r²SCAN predicts that CoAs<sub>2</sub> in P2<sub>1</sub>/c, #14 (+0.5% axial strain in the [010] direction) (remark: without LO-TO splitting) has an ω<sub>max</sub>(Γ) of 321 cm^-1.
LDA gives SnAs<sub>3</sub> in Pmm2, #25 a lowest zone-center optical phonon frequency (negative if imaginary) of -115.0 cm^-1.
mBEEF predicts that HfCuSn in P6<sub>3</sub>mc, #186 has an E<sub>f</sub> of -0.35 eV atom⁻¹.
HSE predicts that V3Fe in Pm-3n (-1.5% biaxial strain in the (001) plane) has a mean atomic volume of 11.8 Å³/atom.
rVV10 gives Cu2InAlTe4 in I-4 (remark: doubtful: it includes the strain energy of another functional's geometry) an E<sub>f</sub> of -0.26 eV atom⁻¹.
GGA-PBEsol predicts that Ba<sub>2</sub>N<sub>2</sub>F in C2/c, #15 (under biaxial strain of -2% in the (001) plane) (remark: without LO-TO splitting) has an ω<sub>max</sub>(Γ) of 1345 cm^-1.
GW (G0W0@r²SCAN) gives tetragonal PtS (+1% axial strain in the [100] direction) a calculated direct band gap of 1.492 eV. When unstrained PtS (P42/mmc) is measured, the band gap is 0.64 eV (thermal gap).
r²SCAN gives WNb in P2<sub>1</sub>/m, #11 an intrinsic resistivity at 300 K of 6.2 micro-ohm cm.
GFN1-xTB (tight binding) gives 2H-WS<sub>2</sub> (+2% biaxial strain in (0001), no Poisson relaxation) (remark: doubtful: it relaxed to a cell whose proportions differ from the given one's by over 8%) a total energy per atom referenced to zero strain of 10.01 meV per atom and an average in-plane normal stress (+ tensile, − compressive) of 4.513 GPa.
AM05 gives NbO in Pm-3m, #221 (P = 10 GPa) a DOS near E<sub>F</sub> (about ±0.2 eV) of 0.371 states/eV per atom.
r²SCAN predicts that Sc2InAl3N6 in P-3m1 has a conduction-band effective mass of 0.51 m_e.
PET-OMat-S+D3(BJ) (machine-learned potential) gives ordered In<sub>1.5</sub>Ga<sub>0.5</sub>BAs<sub>3</sub> in P3m1, #156 (remark: without LO-TO splitting) an ω<sub>max</sub>(Γ) of 645 cm^-1.
PET-OMat-S+D3(BJ) (machine-learned potential) gives Ba<sub>2</sub>SeH<sub>2</sub> in I4/mmm, #139 (under biaxial strain of +0.5% in the (100) plane) a mean atomic volume of 24.1 Å³/atom.
HSE predicts that Mg<sub>2</sub>BN<sub>2</sub>I in C2/c, #15 has an E<sub>f</sub> of -1.02 eV atom⁻¹.
GGA-PBEsol gives ordered Al<sub>0.25</sub>Ga<sub>0.75</sub>S in C2, #5 a lowest zone-center optical phonon frequency (negative if imaginary) of -83.36 cm^-1, a mean high-frequency relative permittivity of 8.531 and a direction-averaged n(0) of 2.921.
GGA-PBEsol predicts that HfSn<sub>3</sub>S<sub>8</sub> in P2, #3 has a shear modulus (VRH average) of 26.66 GPa, a polycrystalline Young's modulus (Hill) of 71.53 GPa, a highest zone-center phonon frequency of the computed cell of 349.6 cm^-1, a ΔH<sub>mix</sub> relative to SnS<sub>2</sub> (Pbcn) and HfS<sub>2</sub> (Pbcn) of 4.527 meV per atom, a Hill-averaged Poisson ratio of 0.341 and a longitudinal wave speed c<sub>L</sub> in a polycrystal of 4.710 km/s.